tetragonal Ti2Ir3CuSi4 (titanium iridium copper silicide) [P-4m2] by HSE06 → formation energy from the elements -0.7 eV/atom